Computed values

Compound, Space group, System, Functional, Result, measured
rhombohedral Ni3C, -, "Br-for-C substitution, on 1 of 8 sublattice sites", DFT (r2SCAN), density of states within about 0.4 eV of the Fermi level 0.604 states/eV per atom, -
ZrPtSSe3, -, sheet, HISS+SOC, calculated widest gap near the Fermi level 1.518 eV; calculated gap between filled and empty levels 1.518 eV, -
Ba3Pb5, Cmcm, "Ga substituting for Pb (11-fold site), 1 in 20", DFT (r2SCAN), lattice constant a 11.31 Å; lattice constant b 9.219 Å; lattice constant c 11.41 Å; mean distance from the doped site to its 11 nearest neighbours 3.556 Å; change in volume per atom -0.519 %, -
K2Mo2O7, P-1, "F-for-O substitution (site 3 of 7), on 1 of 28 sublattice sites", DFT (PBEsol), net spin moment of the cell 1 μB; largest spin moment on one atom 0.447 μB, -
TaSnS4, C2/m, "isolated sheet, 1L", DFT-LDA, calculated band gap 0.00 eV, -
Eu2MgZnAl6, C222, -, DFT (r2SCAN), volume 21.4 Å³ per atom, -
Pb4SnTe5, I4/mmm, "(110) face, thickness t = 9.6 Å", HSEsol, calculated band gap 1.06 eV, "Pb0.8Sn0.2Te (alloy, Fm-3m): band gap 0.21 eV (300 K, p-type, near-surface region, from extrapolation of capacitance curve, electrolyte capacitance-voltage)"
C15 NbCo2, Fd-3m, "Ga-for-Co substitution, on 1 of 16 sublattice sites", hybrid DFT (HSE06), substitution energy -1.87 eV, -